{"formula": "TiSi2", "sg": "Fddd", "case": "Mo on Ti's site, with a the shortest axis and c the longest", "xc": "RPBE", "remark": "not checked against measurements", "formation energy above that of the most favorable Mo site, at the Ti-rich extreme where the formation energy of a native defect falls to zero [eV]": 0.00, "formation energy above that of the most favorable Mo site, at the Si-rich extreme where the formation energy of a native defect falls to zero [eV]": 0.00, "relative formation energy of Mo (most stable site = 0) at chemical potentials midway between the two limits [eV]": 0.00}
{"formula": "adsorbed H₂ on Si-terminated Mo₅Si₃(110)", "xc": "rev-vdW-DF2", "remark": "this method missed its lab check on binding energies", "Gibbs adsorption energy within the harmonic approximation at 200 °C and 10 Pa [eV]": 0.63, "Gibbs adsorption energy within the harmonic approximation at 300 °C and 10 Pa [eV]": 0.76, "Gibbs adsorption energy within the harmonic approximation at 400 °C and 10 Pa [eV]": 0.88}